compound & space group & theory & remark & maximum zone-center phonon frequency (no LO-TO splitting) [cm-1] \\
\hline
BeCd3TeS3 & R3m & HSE12 & without LO-TO splitting & 452 \\